Calculated properties

r²SCAN ΔSCF gives an O atom (of a hydroxyl; neighbours In at 2.19 Å (which has 6 O), In at 2.21 Å (6 O), In at 2.26 Å (6 O); H at 1.021 Å; 1.02 Å from the defect) at interstitial H (charge +1; as a hydroxyl; nearest metals Ga at 2.5 Å, Ga at 2.6 Å, In at 2.6 Å, In at 2.7 Å and In at 2.7 Å) in melt-quenched amorphous InGaZnO₄ (quench rate 3 K/ps) (remark: a learned potential made the glass; without the cell's charged background, about 0.2 eV higher per unit of positive charge) an oxygen 1s core-level binding energy minus its mean value in the film without defects of 0.74 eV.
transition-state theory on HSE06-D3(BJ)//r²SCAN+rVV10 gives the reaction [C2H3O2]* + CoCp2 → C5H5* + [C2H3O2]Co(C5H5) (CoCp2 = bis(cyclopentadienyl)cobalt) at a full inhibitor layer of acetic acid (bound by AcOH + OH* → C2H3O2* + H2O; 3.4 per nm²) on amorphous SiO₂ with 4.1×10¹⁴ OH/cm² (in-plane cell area 1.45 nm², pressure of the gas 10 Pa) (remark: not checked against measurements; a higher saddle may lie on the way; from a constrained structure, not a true saddle; one patch of a glass that a learned potential made; the slab has a lower form; with estimated vibrations) a common logarithm of the forward reaction rate coefficient (per second, from the adsorbed state) at 250 °C of -5.7.